Computed values

[r²SCAN] NaIrCdH₆ in F4̄3m, No. 216: electron density of states mass = 2.2 m_e, effective density of conduction states at 300 K = 8.4e+19 per cm³, distance to the next conduction band = 1.07 eV, hole mass = 1.6 m_e, hole density of states mass = 8.1 m_e, effective density of valence states at 300 K = 5.8e+20 per cm³
[r2SCAN+rVV10] SrAl₄Te₇ in Pmn2₁, No. 31: electron density of states mass = 0.77 m_e, effective density of conduction states at 300 K = 1.7e+19 per cm³, distance to the next conduction band = 0.41 eV, hole mass = 1.4 m_e, hole density of states mass = 2.5 m_e, effective density of valence states at 300 K = 9.8e+19 per cm³
[r²SCAN] Sr₃Si₄P₆ in P2₁/m, No. 11: electron density of states mass = 1.2 m_e, effective density of conduction states at 300 K = 3.2e+19 per cm³, distance to the next conduction band = 0.21 eV, hole mass = 0.80 m_e, hole density of states mass = 1.1 m_e, effective density of valence states at 300 K = 2.8e+19 per cm³
[r²SCAN] Ag₂HfF₇ in C2/c, No. 15: electron density of states mass = 4.1 m_e, effective density of conduction states at 300 K = 2.1e+20 per cm³, distance to the next conduction band of its spin = 0.00 eV, distance to the conduction bottom of the other spin = 3.45 eV, hole mass = 6.4 m_e, hole density of states mass = 4.0 m_e